Computed values

We ran r²SCAN+rVV10 on GaZnPt<sub>2</sub> (P4/mmm) and found that its density is 15.30 g/cm³, its energy above competing phases is 44 meV/atom, its cohesive energy is 4.86 eV/atom and its states at Fermi level is 0.20 per eV per atom.
We ran r²SCAN+rVV10 on AlZr<sub>3</sub>O (Pm-3m) (remark: the magnetic order is undecided) and found that its largest atomic moment is 0.09 μB, its magnetisation is 0.10 T, its size of the spin polarisation at Fermi level is 4 % and its lead of parallel spins over the best other order is 1 meV per magnetic atom.
We ran DFT-r2SCAN on ZnCu<sub>2</sub>SiSe<sub>3</sub>S (Cm) and found that its volume is 20.3 Å³/atom.
When Zn<sub>4</sub>Au<sub>4</sub>Rb (I4/m) is calculated with DFT-r2SCAN, the volume is 21.1 Å³/atom.
We ran r²SCAN+rVV10, for one domain at 0 K on MgZnS2 (P-4m2) and found that its size of the longitudinal piezoelectric coefficient d along c is 0.0 pC/N.
When PdMg<sub>4</sub>Y (Pmma) is calculated with DFT-r2SCAN, the formation energy is -0.35 eV/atom.
We ran DFT-r2SCAN on KV3O7 (C2/m) (remark: without scattering by spins) and found that its lattice thermal conductivity along a at 300 K by the Boltzmann equation in r2SCAN is 2.55 W/(m K), its lattice thermal conductivity along b at 300 K by the Boltzmann equation in r2SCAN is 4.13 W/(m K), its lattice thermal conductivity along c at 300 K by the Boltzmann equation in r2SCAN is 1.42 W/(m K), its mean lattice thermal conductivity with one isotope of each element at 300 K by the Boltzmann equation in r2SCAN is 2.55 W/(m K) and its lattice thermal conductivity in its best direction at 300 K by the Boltzmann equation in r2SCAN is 4.13 W/(m K).
We ran r²SCAN+U+rVV10 on MgTiF6 (R-3) and found that its density is 3.13 g/cm³ and its energy above competing phases is -58 meV/atom.
When CoBaKF<sub>6</sub> (F-43m) is calculated with r²SCAN+U, the bulk modulus is 48 GPa.
We ran r²SCAN, from the optical spectrum on Al<sub>2</sub>Cu<sub>5</sub>Pd (P-4m2) and found that its plasma energy of the free electrons is 8.14 eV.
When CaMg2Au4 (I4/mmm) is calculated with DFT-r2SCAN, the bulk modulus is 85 GPa.
We ran DFT-r2SCAN on La<sub>3</sub>N<sub>2</sub>Se (P-3m1) and found that its shear modulus is 54 GPa and its Young's modulus is 139 GPa.
When Nb<sub>2</sub>TiC<sub>2</sub> (C2/c) is calculated with DFT-r2SCAN, the resistivity at 300 K of a square wire 8 nm wide in r2SCAN is 58.5 μΩ cm.
When Sn<sub>4</sub>LiSe<sub>8</sub> (F-43m) is calculated with DFT-r2SCAN, the formation energy is -0.54 eV/atom.
We ran DFT-r2SCAN on Pd<sub>5</sub>Fe<sub>2</sub> (I4/mmm) (remark: the magnetic order is undecided) and found that its magnetic moment is 1.14 μB/atom.
When NiCu7 (Fm-3m) is calculated with r²SCAN, from the optical spectrum, the plasma energy of the free electrons is 6.30 eV.